DFT results

formula & symmetry & system & functional & Bader charge [e] & shortest Al-Rh distance [Å] \\
\hline
(111)-oriented rhodium aluminide surface & Pm-3m, cubic & 15.5 Å slab, with a stepped cut in a cell of 4.21 × 7.29 Å, for the Al atom 0.66 Å below the outermost atom & r²SCAN & 1.61 & 2.491 \\